Simulation summary

hexagonal ZnCu3Sc2 (P6_3/mmc, no. 194); r2SCAN meta-GGA; magnitude of the Cu quadrupole coupling constant 10.4 MHz; highest Cu NQR frequency 5.20 MHz
tetragonal CuBa2Te2F2 (P-4m2, no. 115); r²SCAN+rVV10; number of 5p electrons per tellurium atom in filled states 4.9; E_F-referenced center of mass of the occupied Te 5p partial DOS -1.92 eV; number of 2p electrons per fluorine atom in filled states 5.7; E_F-referenced center of mass of the occupied F 2p partial DOS -5.10 eV